Formula	Space group	System	Method	Remark	Result
monoclinic HfO2	P21/c	La on Hf's site next to W on Hf's site, in its lowest form at each charge	r2SCAN meta-GGA	not checked against measurements	lowest diagonal component of the elastic dipole tensor in its principal axes, for charge state +1 and a Fermi level at the valence band edge (positive if it swells the crystal) 5.0 eV; middle principal elastic dipole moment at charge +1, Fermi level at VBM (sign convention: positive expands the crystal) 15.4 eV; elastic dipole tensor, max. principal value (q = +1, EF at VBM, > 0 for expansion) 17.1 eV
wurtzite ZnO	P63mc	Ag on Zn's site next to interstitial Zn, in its lowest form at each charge	HSE06 hybrid DFT	not checked against measurements	lowest diagonal component of the elastic dipole tensor in its principal axes, for charge state +1 and a Fermi level at the valence band edge (positive if it swells the crystal) 16.4 eV; middle principal elastic dipole moment at charge +1, Fermi level at VBM (sign convention: positive expands the crystal) 17.0 eV; elastic dipole tensor, max. principal value (q = +1, EF at VBM, > 0 for expansion) 18.3 eV
cubic yttrium oxide	#206	pair made of Zr replacing Y and Zr replacing Y (Zr_Y–Zr_Y), lowest-energy structure taken separately for each charge	HSE06 hybrid DFT	the supercell may bias an open shell's anisotropy; not checked against measurements	lowest diagonal component of the elastic dipole tensor in its principal axes, for charge state -1 and a Fermi level at the valence band edge (positive if it swells the crystal) -8.1 eV; middle principal elastic dipole moment at charge -1, Fermi level at VBM (sign convention: positive expands the crystal) -4.8 eV; elastic dipole tensor, max. principal value (q = -1, EF at VBM, > 0 for expansion) -1.6 eV
cubic diamond (carbon)	-	pair made of a substitutional O dopant and a substitutional S dopant (O_C–S_C), lowest-energy structure taken separately for each charge	HSE06 hybrid DFT	-	lowest diagonal component of the elastic dipole tensor in its principal axes, for charge state +2 and a Fermi level at the valence band edge (positive if it swells the crystal) 19.6 eV; middle principal elastic dipole moment at charge +2, Fermi level at VBM (sign convention: positive expands the crystal) 19.6 eV; elastic dipole tensor, max. principal value (q = +2, EF at VBM, > 0 for expansion) 48.7 eV
θ-Al2O3	C2/m	Hf on Al's site next to Mg on Al's site, in its lowest form at each charge	DD-r2SCAN	not checked against measurements	lowest principal value of the force dipole tensor at defect charge q = 0 (positive when it dilates the crystal) 18.9 eV; intermediate eigenvalue of the elastic dipole tensor in charge state 0 (positive for lattice expansion) 22.2 eV; largest principal value of the elastic dipole tensor in charge state 0 (positive for lattice expansion) 23.6 eV
HfZrO4	Pc	C on O's site next to C on O's site, an ordered alloy, in its lowest form at each charge	DD-r2SCAN	not checked against measurements	lowest diagonal component of the elastic dipole tensor in its principal axes, for charge state +2 and a Fermi level at the valence band edge (positive if it swells the crystal) 4.2 eV; middle principal elastic dipole moment at charge +2, Fermi level at VBM (sign convention: positive expands the crystal) 6.5 eV; elastic dipole tensor, max. principal value (q = +2, EF at VBM, > 0 for expansion) 21.2 eV
monoclinic zirconia	-	pair made of N replacing O and Ti replacing Zr (N_O–Ti_Zr), lowest-energy structure taken separately for each charge	HSE06 hybrid DFT	not checked against measurements	lowest diagonal component of the elastic dipole tensor in its principal axes, for charge state -1 and a Fermi level at the valence band edge (positive if it swells the crystal) -9.2 eV; middle principal elastic dipole moment at charge -1, Fermi level at VBM (sign convention: positive expands the crystal) -5.0 eV; elastic dipole tensor, max. principal value (q = -1, EF at VBM, > 0 for expansion) -2.4 eV
diamond cubic Si	Fd-3m	Ag on Si's site next to interstitial H, in its lowest form at each charge	HSE06 hybrid DFT	-	lowest diagonal component of the elastic dipole tensor in its principal axes, for charge state +1 and a Fermi level at the valence band edge (positive if it swells the crystal) -2.5 eV; middle principal elastic dipole moment at charge +1, Fermi level at VBM (sign convention: positive expands the crystal) 5.5 eV; elastic dipole tensor, max. principal value (q = +1, EF at VBM, > 0 for expansion) 14.3 eV
wurtzite gallium nitride	-	pair made of Mn replacing Ga and a N monovacancy (Mn_Ga–V_N), lowest-energy structure taken separately for each charge	DD-r2SCAN	not checked against measurements	lowest diagonal component of the elastic dipole tensor in its principal axes, for charge state -1 and a Fermi level at the valence band edge (positive if it swells the crystal) -7.3 eV; middle principal elastic dipole moment at charge -1, Fermi level at VBM (sign convention: positive expands the crystal) -2.6 eV; elastic dipole tensor, max. principal value (q = -1, EF at VBM, > 0 for expansion) 4.8 eV
rhombohedral perovskite lanthanum aluminate	-	pair made of Ca replacing La and F replacing O (Ca_La–F_O), lowest-energy structure taken separately for each charge	DD-r2SCAN	rough, as the host's stress is far from linear; depends on the cell's size; not checked against measurements	lowest principal value of the force dipole tensor at defect charge q = 0 (positive when it dilates the crystal) -8.6 eV; intermediate eigenvalue of the elastic dipole tensor in charge state 0 (positive for lattice expansion) -7.2 eV; largest principal value of the elastic dipole tensor in charge state 0 (positive for lattice expansion) 9.1 eV
zinc-blende GaAs	F-43m	Mg on Ga's site next to N on As's site, in its lowest form at each charge	r2SCAN meta-GGA	-	lowest diagonal component of the elastic dipole tensor in its principal axes, for charge state -1 and a Fermi level at the valence band edge (positive if it swells the crystal) -11.6 eV; middle principal elastic dipole moment at charge -1, Fermi level at VBM (sign convention: positive expands the crystal) -11.6 eV; elastic dipole tensor, max. principal value (q = -1, EF at VBM, > 0 for expansion) -8.9 eV
hafnon (hafnium silicate)	-	pair made of La replacing Hf and P replacing Si (La_Hf–P_Si), lowest-energy structure taken separately for each charge	r2SCAN meta-GGA	not checked against measurements	lowest diagonal component of the elastic dipole tensor in its principal axes, for charge state -2 and a Fermi level at the valence band edge (positive if it swells the crystal) 29.7 eV; middle principal elastic dipole moment at charge -2, Fermi level at VBM (sign convention: positive expands the crystal) 33.5 eV; elastic dipole tensor, max. principal value (q = -2, EF at VBM, > 0 for expansion) 41.9 eV
A-type lanthanum oxide	-	pair made of Al replacing La and Hf replacing La (Al_La–Hf_La), lowest-energy structure taken separately for each charge	DD-r2SCAN	not checked against measurements	lowest diagonal component of the elastic dipole tensor in its principal axes, for charge state +1 and a Fermi level at the valence band edge (positive if it swells the crystal) -24.4 eV; middle principal elastic dipole moment at charge +1, Fermi level at VBM (sign convention: positive expands the crystal) -18.9 eV; elastic dipole tensor, max. principal value (q = +1, EF at VBM, > 0 for expansion) 0.2 eV
cubic scandium oxide	#206	pair made of F replacing O and Zr replacing Sc (F_O–Zr_Sc), lowest-energy structure taken separately for each charge	DD-r2SCAN	the supercell may bias an open shell's anisotropy; not checked against measurements	lowest diagonal component of the elastic dipole tensor in its principal axes, for charge state +1 and a Fermi level at the valence band edge (positive if it swells the crystal) 4.8 eV; middle principal elastic dipole moment at charge +1, Fermi level at VBM (sign convention: positive expands the crystal) 5.5 eV; elastic dipole tensor, max. principal value (q = +1, EF at VBM, > 0 for expansion) 7.6 eV
alpha-calcium fluoride	-	pair made of O replacing F and O replacing F (O_F–O_F), lowest-energy structure taken separately for each charge	DD-r2SCAN	the supercell may bias an open shell's anisotropy; not checked against measurements	lowest diagonal component of the elastic dipole tensor in its principal axes, for charge state +2 and a Fermi level at the valence band edge (positive if it swells the crystal) 5.8 eV; middle principal elastic dipole moment at charge +2, Fermi level at VBM (sign convention: positive expands the crystal) 8.9 eV; elastic dipole tensor, max. principal value (q = +2, EF at VBM, > 0 for expansion) 12.4 eV
zinc blende cadmium telluride	#216	F replacing Te (F_Te), lowest-energy structure taken separately for each charge	DD-r2SCAN	not checked against measurements	lowest diagonal component of the elastic dipole tensor in its principal axes, for charge state +1 and a Fermi level at the valence band edge (positive if it swells the crystal) -1.7 eV; middle principal elastic dipole moment at charge +1, Fermi level at VBM (sign convention: positive expands the crystal) 2.4 eV; elastic dipole tensor, max. principal value (q = +1, EF at VBM, > 0 for expansion) 3.1 eV
beta-gallium oxide	#12	pair made of Ca replacing Ga and Sn replacing Ga (Ca_Ga–Sn_Ga), lowest-energy structure taken separately for each charge	HSEsol	not checked against measurements	lowest principal value of the force dipole tensor at defect charge q = 0 (positive when it dilates the crystal) 19.0 eV; intermediate eigenvalue of the elastic dipole tensor in charge state 0 (positive for lattice expansion) 19.7 eV; largest principal value of the elastic dipole tensor in charge state 0 (positive for lattice expansion) 24.4 eV
4H-silicon carbide	-	pair made of Mg replacing Si and Mg replacing Si (Mg_Si–Mg_Si), lowest-energy structure taken separately for each charge	DD-r2SCAN	the spin is unsure; not checked against measurements	lowest principal value of the force dipole tensor at defect charge q = 0 (positive when it dilates the crystal) 17.5 eV; intermediate eigenvalue of the elastic dipole tensor in charge state 0 (positive for lattice expansion) 22.3 eV; largest principal value of the elastic dipole tensor in charge state 0 (positive for lattice expansion) 26.2 eV
zinc blende ZnS	#216	interstitial Ga atom (Gaᵢ), lowest-energy structure on the migration pathway	HSE06 hybrid DFT	a rival form or path lies close; not checked against measurements	lowest diagonal component of the elastic dipole tensor in its principal axes, for charge state +3 and a Fermi level at the valence band edge (positive if it swells the crystal) 14.0 eV; middle principal elastic dipole moment at charge +3, Fermi level at VBM (sign convention: positive expands the crystal) 14.0 eV; elastic dipole tensor, max. principal value (q = +3, EF at VBM, > 0 for expansion) 14.3 eV
fcc platinum	-	Ag–vacancy pair (Ag_Pt–V_Pt), lowest-energy structure on the migration pathway	RPBE	a rival form or path lies close; the same calculation in PBEsol missed its lab check	minimum principal component of the elastic dipole tensor (positive = expansive) -7.8 eV; second-largest principal component of the elastic dipole tensor (positive if the defect expands the lattice) -6.8 eV; highest principal component of the elastic dipole tensor, P_max (positive for expansion of the host) -6.4 eV
zinc-blende InP	F-43m	interstitial Pt, in the lowest form on its migration path	GGA-PBEsol	the same calculation in r2SCAN missed its lab check	lowest principal value of the force dipole tensor at defect charge q = 0 (positive when it dilates the crystal) 4.6 eV; intermediate eigenvalue of the elastic dipole tensor in charge state 0 (positive for lattice expansion) 4.6 eV; largest principal value of the elastic dipole tensor in charge state 0 (positive for lattice expansion) 6.4 eV
zinc blende boron arsenide	-	pair made of Be replacing B and a B monovacancy (Be_B–V_B), lowest-energy structure taken separately for each charge	HSE06 hybrid DFT	the spin is unsure; the pair may not be bound; not checked against measurements	lowest diagonal component of the elastic dipole tensor in its principal axes, for charge state -2 and a Fermi level at the valence band edge (positive if it swells the crystal) -16.1 eV; middle principal elastic dipole moment at charge -2, Fermi level at VBM (sign convention: positive expands the crystal) 10.0 eV; elastic dipole tensor, max. principal value (q = -2, EF at VBM, > 0 for expansion) 10.7 eV
zinc blende gallium phosphide	#216	Ni replacing Ga (Ni_Ga), lowest-energy structure taken separately for each charge	HSE06 hybrid DFT	not checked against measurements	lowest diagonal component of the elastic dipole tensor in its principal axes, for charge state -1 and a Fermi level at the valence band edge (positive if it swells the crystal) -3.6 eV; middle principal elastic dipole moment at charge -1, Fermi level at VBM (sign convention: positive expands the crystal) -3.6 eV; elastic dipole tensor, max. principal value (q = -1, EF at VBM, > 0 for expansion) 0.6 eV
wurtzite AlN	P63mc	Li on Al's site next to Zn on Al's site, in its lowest form at each charge	HSE06 hybrid DFT	the pair may not be bound; not checked against measurements	lowest diagonal component of the elastic dipole tensor in its principal axes, for charge state -2 and a Fermi level at the valence band edge (positive if it swells the crystal) -4.1 eV; middle principal elastic dipole moment at charge -2, Fermi level at VBM (sign convention: positive expands the crystal) 19.7 eV; elastic dipole tensor, max. principal value (q = -2, EF at VBM, > 0 for expansion) 19.9 eV